With r²SCAN ΔSCF on r²SCAN+rVV10 geometries, we obtain for a surface Al atom (bonded to F and 2 O, and to Cl of the adsorbate; 1.0 Å below the adsorbate-free surface's top heavy atom) beside intact adsorbed TaCl5 on a-Al$_2$O$_3$ (7.2 F/nm²) (adsorption density 0.90 nm⁻²) (remark: its lab check passed, but had no case like this; one small patch, and a learned potential made the glass; the surface is metastable, as it has a lower form; its calibration, in a metal, may not carry over; a bond of the surface opens) a core-level Al 2p3/2 binding energy (from the vacuum level of the adsorbate-free surface, calibrated to one measured line) of 80.90 eV.